Simulation summary

HSE06 on r2SCAN geometries run on Cl-covered GaN(0001), θ = 0.75 per top Ga atom, recoil ejection of Cl from the surface, 1.05 nm² slab at 0 K, outermost Cl launched along the outward normal, 1 bond to substrate Ga (remark: not checked against measurements) finished: neutral Cl removal energy at frozen geometry = 4.24 eV